DFT results

Calculations on LiHfIrSn in F-43m, cubic with PBEsol on HSE06 bands with spin–orbit coupling yield an isotropically averaged hole mobility (T = 300 K) of 59.58 cm2/V·s. With DFT (PBEsol), we obtain for TaTiPd2Cu2Al2 in P-4m2 (remark: without LO-TO splitting) a highest phonon wavenumber at q = 0 (without LO–TO splitting) of 299 cm-1.